Calculations on a (001)-oriented orthorhombic Ti₅Ru₆Sb surface [Immm, no. 71] (film thickness 6.5 Å) with r²SCAN+SOC yield a calculated bandgap of 0.00 eV. With HSE12, we obtain for hexagonal Sc₂Ni₃Si [P6₃/mmc, no. 194] a calculated bandgap of 0.00 eV.